{"compound": "In4PSb3", "space_group": "Cm", "method": "MACE-MPA-0 (machine-learned potential)", "mean atomic volume [Å3/atom]": 33.5}